First-principles data

Calculations on Al2Cu (space group I4/mmm) (+2% uniaxial strain along [100]) with PBEsol yield a c-axis lattice parameter of 11.17 Å, a crystal density of 4.514 g/cm³, an average nearest-neighbor distance of 2.609 Å, a shortest Al–X distance (X in the first shell) of 2.609 Å, a first-shell Al bond distance (max.) of 2.920 Å and a mean transverse strain ε_trans of -0.531 %. Experimentally, unstrained Al2Cu (θ', tetragonal, I4/mmm) has a = 4.04, c = 5.8 Å (precipitate in Al-Li alloys). Experimentally, unstrained Al2Cu (θ, I4/mcm) has a density of 4.36 g/cm³.